MnIn2Cl4 (space group Pbam) was studied in r2SCAN + SOC, where its orbital moment μL of Mn for spins parallel to the c axis equals 0.005 μB and its Mn orbital moment for magnetization along the a axis equals 0.005 μB.
Within r2SCAN + SOC, orthorhombic Rh₂Ni₅Ta (space group Pbam, orthorhombic) is found to have a Rh orbital moment for magnetization along the a axis of 0.016 μB and an orbital moment μL of Rh for spins parallel to the c axis of 0.024 μB.
tetragonal Pt₉MnLa₂ (space group P4/mmm, tetragonal) was studied in r2SCAN + SOC, where its Mn orbital moment for magnetization along the a axis equals 0.029 μB and its orbital moment μL of Mn for b-axis magnetisation equals 0.025 μB.
MnIrPt6 (space group C2/m) was studied in r2SCAN + SOC, where its orbital magnetic moment of manganese with spins along [1 0 −0.37] equals 0.049 μB, its orbital magnetic moment of iridium with spins along [1 0 −0.37] equals 0.051 μB, its orbital moment μL of Mn for b-axis magnetisation equals 0.044 μB and its orbital moment μL of Ir for b-axis magnetisation equals 0.011 μB.
orthorhombic dichromium carbide (space group Pbcn, orthorhombic) was studied in r2SCAN + SOC, where its orbital moment μL of Cr for spins parallel to the c axis equals -0.009 μB and its Cr orbital moment for magnetization along the a axis equals -0.009 μB.
Within r2SCAN + SOC, orthorhombic SnMnCaO₄ (space group Imma, orthorhombic) is found to have an orbital moment μL of Mn for spins parallel to the c axis of 0.002 μB and a Mn orbital moment for magnetization along the a axis of 0.001 μB.
SrMnIrO6 (space group P312) was studied in r2SCAN + SOC, where its orbital moment μL of Mn for spins parallel to the c axis equals -0.021 μB, its orbital moment μL of Ir for spins parallel to the c axis equals -0.035 μB, its orbital moment μL of O for spins parallel to the c axis equals 0.016 μB, its μ_orb of Ir (spins ∥ [1 1̄ 0]) equals -0.009 μB and its μ_orb of O (spins ∥ [1 1̄ 0]) equals 0.010 μB.
ScFe4Ge2 (space group P42/mnm) was studied in r2SCAN + SOC, where its orbital moment μL of Fe for spins parallel to the c axis equals 0.058 μB and its Fe orbital moment for magnetization along the a axis equals 0.058 μB.
Within r2SCAN + SOC, tetragonal SnCrF₄ (space group I4₁md, tetragonal) is found to have a Cr orbital moment for magnetization along the a axis of -0.016 μB.
Within r2SCAN + SOC, orthorhombic Ni₂CoFe₃ (space group Cmmm, orthorhombic) is found to have a Co orbital moment for magnetization along the a axis of 0.065 μB.
hexagonal Bi₂Mn₂Ba₂O (space group P6₃/mmc, hexagonal) was studied in r2SCAN + SOC, where its orbital moment μL of Mn for spins parallel to the c axis equals 0.055 μB and its μ_orb of Mn (spins ∥ [120]) equals 0.029 μB.
tetragonal ordered Hf₀.₅Zr₀.₅Fe (space group P4/mmm, tetragonal) was studied in r2SCAN + SOC, where its Fe orbital moment for magnetization along the a axis equals 0.015 μB.
Within r2SCAN + SOC, ramsdellite MnO2 (space group Pnma) is found to have an orbital moment μL of Mn for spins parallel to the c axis of -0.014 μB and an orbital moment μL of Mn for b-axis magnetisation of -0.012 μB.
Within r2SCAN + SOC, monoclinic TiCrLaCaO₆ (space group Pc, monoclinic) is found to have an orbital magnetic moment of chromium with spins along [1 0 −0.16] of -0.023 μB.
NbTcO4 (space group I41md) was studied in r2SCAN + SOC, where its orbital moment μL of Nb for spins parallel to the c axis equals -0.003 μB, its orbital moment μL of Tc for spins parallel to the c axis equals -0.024 μB, its Nb orbital moment for magnetization along the a axis equals -0.005 μB and its Tc orbital moment for magnetization along the a axis equals -0.012 μB.
YCoP (space group I41md) was studied in r2SCAN + SOC, where its orbital moment μL of Y for spins parallel to the c axis equals -0.005 μB and its Y orbital moment for magnetization along the a axis equals -0.007 μB.